rVV10 predicts that VSnSe4 (P2/m) (-1.5% strain applied along the [010] axis) has a longest V bond length in the first coordination shell of 2.551 angstrom and an average transverse strain of 0.577 %.